{"formula": "B13C2", "sg": "R-3m", "case": "(20-25) surface", "xc": "DFT-r2SCAN", "surface energy γ [J/m2]": 2.9}
{"formula": "Na₁₄Li(110) slab", "sg": "P4₂/mnm, tetragonal", "xc": "DFT-r2SCAN", "surface energy γ [J/m2]": 0.2}
{"formula": "CdI2-type germanium(II) iodide(011̄2) slab", "xc": "r2SCAN+rVV10", "surface energy γ [J/m2]": 0.2}
{"formula": "Os₂GeSi₂(100) slab", "sg": "Pbcn, orthorhombic", "xc": "DFT-r2SCAN", "remark": "may be polar", "surface energy γ [J/m2]": 2.2}
{"formula": "rubidium perrhenate(121) slab", "sg": "Pbcn, orthorhombic", "xc": "r2SCAN+rVV10", "surface energy γ [J/m2]": 0.3}
{"formula": "Ti2FeCo3GaGe", "sg": "P3m1", "case": "(11-20) surface", "xc": "DFT-r2SCAN", "surface energy γ [J/m2]": 2.1}
{"formula": "HfTiCu(213̄1) slab", "sg": "P6₃/mmc, hexagonal", "xc": "DFT-r2SCAN", "surface energy γ [J/m2]": 2.0}
{"formula": "La₆Ga₂Ge(213̄1) slab", "sg": "P6̄2m, hexagonal", "xc": "DFT-r2SCAN", "surface energy γ [J/m2]": 0.9}
{"formula": "NaSc₂Al₇C₇(0001) slab", "sg": "P6̄m2, hexagonal", "xc": "DFT-r2SCAN", "remark": "may be polar", "surface energy γ [J/m2]": 1.0}
{"formula": "Na₂LuBiTe₄(100) slab", "sg": "Imma, orthorhombic", "xc": "r2SCAN+rVV10", "surface energy γ [J/m2]": 0.5}
{"formula": "Cu11S9", "sg": "R3m", "case": "(11-20) surface", "xc": "DFT-r2SCAN", "remark": "perhaps lowered by a distortion", "surface energy γ [J/m2]": 0.4}
{"formula": "ScTi₂VO₆(112̄3) slab", "sg": "R3, rhombohedral", "xc": "DFT-r2SCAN", "surface energy γ [J/m2]": 1.5}
{"formula": "iron diantimonide(100) slab", "sg": "I4/mcm, tetragonal", "xc": "DFT-r2SCAN", "surface energy γ [J/m2]": 0.1}
{"formula": "MnSn₃O₈(120) slab", "sg": "Pmmm, orthorhombic", "xc": "r2SCAN+rVV10", "surface energy γ [J/m2]": 1.6}
{"formula": "CuAl₂SiO₆(212) slab", "sg": "P1, triclinic", "xc": "r2SCAN+U", "surface energy γ [J/m2]": 1.4}
{"formula": "Na3Sc8Zr3S16", "sg": "P63/mmc", "case": "(10-11) surface", "xc": "DFT-r2SCAN", "remark": "perhaps lowered by a distortion", "surface energy γ [J/m2]": 0.8}
{"formula": "Ag₂In₂GeSe₆(111̄) slab", "sg": "Cc, monoclinic", "xc": "r2SCAN+rVV10", "surface energy γ [J/m2]": 0.4}
{"formula": "TlAgMgHgS4", "sg": "I-4", "case": "(001) surface", "xc": "DFT-r2SCAN", "surface energy γ [J/m2]": 0.4}
{"formula": "PtSnTe(010) slab", "sg": "Pca2₁, orthorhombic", "xc": "r2SCAN+rVV10", "surface energy γ [J/m2]": 0.7}
{"formula": "ordered Ge₀.₂₅Si₀.₇₅O₂(101̄0) slab", "sg": "P3₂21, trigonal", "xc": "DFT-r2SCAN", "surface energy γ [J/m2]": 1.2}
{"formula": "Zr₃₀In₄BCBi₁₈(101̄2) slab", "sg": "P31m, trigonal", "xc": "DFT-r2SCAN", "surface energy γ [J/m2]": 1.2}
{"formula": "Fe₂Pt₃Al(201̄) slab", "sg": "P2₁/m, monoclinic", "xc": "DFT-r2SCAN", "surface energy γ [J/m2]": 1.8}
{"formula": "LiSbTe₂(011̄5) slab", "sg": "R3̄m, rhombohedral", "xc": "r2SCAN+rVV10", "surface energy γ [J/m2]": 0.4}
{"formula": "TiAl₂Si(111) slab", "sg": "I4/mmm, tetragonal", "xc": "DFT-r2SCAN", "surface energy γ [J/m2]": 1.4}